Within LC-ωPBE-D3(BJ)/SMD//B3LYP-D4, the aqueous cleavage of the Si-H bond of Si(OSiH3)(SiH3)(OH)-H (a cluster model of silicon with oxygen) by HF (associative pathway, 3 additional explicit waters, etchant concentration 1 mol/L) (remark: this method missed its lab check) is found to have a ΔGRC relative to isolated reactants (T = 25 °C) of 19.7 kJ mol⁻¹, a free energy of TS1 with respect to the isolated reactants at 25 °C (Si–F formation with 3 H transfers) of 57.1 kJ mol⁻¹, a Gibbs energy of the addition intermediate at 25 °C measured from the isolated reactants of 21.8 kJ mol⁻¹, a free-energy change at 25 °C on going from the separated reactants to the second transition state (in which Si–H breaks and 3 H transfers occur) of 74.2 kJ mol⁻¹ and a free energy of the product complex with respect to the isolated reactants at 25 °C of -81.6 kJ mol⁻¹.
Within HSE06 on r²SCAN geometries, an O atom (bonded to 3 In and 1 Zn; 3.95 Å from the defect) at interstitial H (charge -1; as a hydroxyl; nearest metals Zn at 2.3 Å, In at 2.5 Å, Ga at 2.6 Å, In at 2.8 Å and In at 3.4 Å) in amorphous In-Ga-Zn oxide (In:Ga:Zn = 3:2:1) (remark: such values missed their lab check; a learned potential made the glass; it may ionize in a larger cell; metals trap two of the electrons, and in HSE06 such forms are almost never as stable as charge +1) is found to have a ¹⁷O quadrupolar coupling constant C_Q of -2.03 MHz.
the reaction Ta(N(CH3)2)3(NH)* → Ta(N(CH3)2)3* + NH* on N-terminated ε-TaN(10-11) was studied in r²SCAN+rVV10//rev-vdW-DF2 (remark: the same calculation in rev-vdW-DF2 missed its lab check; the saddle has no imaginary mode on a rigid slab), where its activation barrier relative to the adsorbed reactant equals 1.09 eV.
Within HSE06 on r²SCAN+rVV10 geometries, rutile-structured TiO2 with O-site co-substitution of 1 N and 1 F per 8-f.u. supercell (lowest-energy arrangement identified, zero stress, space group Cm (No. 8)) (remark: not checked against measurements) is found to have a theoretical bandgap energy of 3.2 eV.
Within r²SCAN+rVV10, Mo(CO)6 adsorbed on a full inhibitor layer of bis(dimethylamino)dimethylsilane (bound by SiMe2(NMe2)2 → SiC6H17N2* + ½ H2; 2.0 per nm²) on Mo (110), bare (slab cell with a surface area of 1.54 nm²) (remark: not checked against measurements) is found to have an energy change on adsorption of the intact molecule (negative if bound) of -0.51 eV.
An O atom (neighbours Ga at 1.88 Å (which has 4 O), Zn at 1.93 Å (4 O), Zn at 1.95 Å (4 O), In at 2.63 Å (4 O); 3.05 Å from the defect) at an O vacancy (charge +1; the missing O was bonded to 1 In and 2 Zn; nearest metals In at 2.0 Å, Zn at 2.5 Å, Zn at 2.9 Å, Zn at 2.9 Å and Zn at 3.0 Å) in amorphous In-Ga-Zn oxide (In:Ga:Zn = 1:3:6) was studied in HSE06 on r²SCAN geometries (remark: not checked against measurements; a learned potential made the glass; it may ionize in a larger cell; this form is never the stable one in HSE06), where its ¹⁷O Fermi contact term equals -67.4 MHz, its principal value of A(¹⁷O) with the smallest magnitude equals -60.2 MHz, its oxygen-17 principal hyperfine parameter A of intermediate magnitude equals -60.3 MHz and its ¹⁷O hyperfine tensor eigenvalue of greatest magnitude equals -81.8 MHz.
the Ti_Si substitutional defect at the (114) symmetric [1-10]-tilt grain boundary in C11b WSi2 (substitutional at a Si site 0.2 Å from the GB plane, one solute per 0.82 nm²) was studied in r²SCAN (remark: not checked against measurements), where its segregation energy E_seg (zero: solute substituting in bulk WSi2, negative: bound) equals -1.48 eV.
Within r²SCAN molecular dynamics, the recoil ejection of O from the surface of bare anatase TiO2(101) (kick along the outward normal to the O atom, which has 3 O-Ti bonds to the surface and lies 0.64 Å below the highest atom, 1.16 nm² cell at 0 K) (remark: not checked against measurements) is found to have a threshold recoil energy of 9.83 eV and a threshold recoil energy as a multiple of the removal energy without relaxation of 1.11.